Calculated properties

| Crystal | System | Theory | Remark | Shortest Al–O bond length [angstrom] | Longest Al–O bond length [angstrom] | Al–C bond length to the adsorbate [angstrom] |
|---|---|---|---|---|---|---|
| clean α-Al2O3(0001) surface | surface Al atom (bonded to 3 O, and to C of the adsorbate; 0.4 Å above the adsorbate-free surface's top heavy atom) beside intact adsorbed GaEt3, 0.73 nm⁻² coverage | r2SCAN+rVV10 | at best metastable, as a reacted form is lower | 1.71 | 1.79 | 2.07 |